Calculated properties

Ru(0001)-(2×2) with 0.25 ML of O in hcp sites, Si atom (in C6H18N3Si; bonded to 3 N, and to O of the surface) of reacted SiH(NMe2)3 (split into C6H18N3Si (on O) and H (on Ru)), adsorption density 0.99 nm⁻² by RPBE ΔSCF on r2SCAN+rVV10 geometries (remark: not checked against measurements; other products may be lower) → core-level Si 2p3/2 binding-energy shift (relative to Si bonded to H and 3 N in gaseous SiH(NMe2)3, after adding the adsorbate-free surface's work function) 0.63 eV
bare Ir(111), Si atom (bonded to 4 O) of intact adsorbed Si(OEt)4, coverage 0.98 per nm² by RPBE ΔSCF on r2SCAN+rVV10 geometries (remark: not checked against measurements) → core-level Si 2p3/2 binding-energy shift (relative to Si bonded to 4 O in gaseous Si(OEt)4, after adding the adsorbate-free surface's work function) 0.47 eV
hydroxylated monoclinic HfO₂ (1̄11) facet with 2.3 terminal OH and 2.3 μ-OH groups per nm², Si atom (bonded to 4 F, and to 2 O of the surface) of intact adsorbed SiF4, adsorption density 0.76 nm⁻² by PBEsol ΔSCF on r2SCAN+rVV10 geometries (remark: not checked against measurements) → shift in Si 2p3/2 core ionisation energy relative to silicon attached to 4 F in SiF₄ gas -3.48 eV
pristine α-Al₂O₃(0001), Si atom (bonded to H and 3 N) of intact adsorbed SiH(NMe2)3, adsorption density 0.73 nm⁻² by PBEsol ΔSCF on r2SCAN+rVV10 geometries (remark: not checked against measurements) → core-level Si 2p3/2 binding-energy shift (relative to Si bonded to H and 3 N in gaseous SiH(NMe2)3) 1.78 eV
amorphous SiO₂ surface at a coverage of 4.1 Si-CH₃ groups per nm², Si atom (in a molecule with no bond to the surface; bonded to 4 O) of intact adsorbed Si(OEt)4, adsorption density 0.69 nm⁻² by r2SCAN ΔSCF on r2SCAN+rVV10 geometries (remark: not checked against measurements; one small patch, and a learned potential made the glass) → core-level Si 2p3/2 binding-energy shift (relative to Si bonded to 4 O in gaseous Si(OEt)4) -0.62 eV, initial-state part of the Si 2p3/2 shift (relative to Si bonded to 4 O in gaseous Si(OEt)4) -0.02 eV, final-state (screening) part of the Si 2p3/2 shift (relative to Si bonded to 4 O in gaseous Si(OEt)4) -0.60 eV
bare β-Si3N4(0001), Si atom (in C3H9Si; bonded to 3 C, and to N of the surface) of the adsorbed product of the step SiMe3(NMe2) → SiMe3* + NMe2*, coverage 0.67 per nm² by HSE06 ΔSCF on r2SCAN+rVV10 geometries (remark: not checked against measurements; the surface is metastable, as it has a lower form; the product may have lower forms) → ΔBE(Si 2p3/2) vs. Si bonded to N and 3 C in Me3SiNMe2(g) 0.79 eV
bare Si(100), with buckled dimers (p(2×2)), Si atom (in C6H15O3Si; bonded to H and 3 O) of reacted Si(OEt)4 (split into C6H15O3Si (on Si) and C2H5O (on Si)), coverage 0.85 per nm² by PBEsol ΔSCF on r2SCAN+rVV10 geometries (remark: not checked against measurements; other products may be lower) → core-level Si 2p3/2 binding-energy shift (relative to Si bonded to 4 O in gaseous Si(OEt)4) 0.55 eV
adsorbate-free Co(0001), Si atom (in C2H6Si; bonded to 2 C, and to 3 Co of the surface) of reacted SiMe3Cl (split into C2H6Si (on Co), CH3 (on Co) and Cl (on Co)), adsorption density 1.19 nm⁻² by RPBE ΔSCF on r2SCAN+rVV10 geometries (remark: not checked against measurements; other products may be lower) → Si 2p3/2 core-level shift (CLS) referenced to Si with 3 C and one Cl as neighbors in the free chlorotrimethylsilane molecule, with the adsorbate-free substrate's work function added -2.80 eV